First-principles data

Calculations on Pd3Ni3Cu2AuIn3 (P-1) with SevenNet-0 (machine-learned potential) (remark: doubtful: it relaxed to a cell whose proportions differ from the given one's by over 8%) yield a volume per atom of 15.1 A^3/atom.

Calculations on Pb2Rb2S3 (No. 12) with PET-MAD-S 1.6+D3(BJ) (machine-learned potential) yield a volume per atom of 32.0 A^3/atom.

Calculations on ZnSn2HgS4 (No. 12) with GGA-PBEsol yield a density of 6.131 g/cc, an average nearest-neighbor distance ⟨dNN⟩ of 2.488 Å, an a of 13.48 Å, a cell parameter along the b axis of 3.927 Å, a lattice constant c of 6.509 Å and a lattice parameter β (conventional cell) of 96.62 degrees.

With GGA-PBEsol, we obtain for B2AsP (No. 8) a formation energy from the elements of -0.22 eV per atom.

With r²SCAN, we obtain for In2Ga2SbN5 (R3m) a density of states N(E) averaged over approximately EF ± 0.2 eV of 0.328 states/eV per atom.

Calculations on AcSBr (P4/nmm) with GGA-PBEsol yield a static εr of 12.3.

Calculations on TaNa3S4 (No. 215) with PET-MAD-S 1.6 (machine-learned potential) (remark: without LO-TO splitting) yield a highest optical phonon frequency at Γ of 420 1/cm.

Calculations on Al2Ga3In2As7 (No. 160) with HSE yield a computed minimum direct energy gap of 0.850 eV.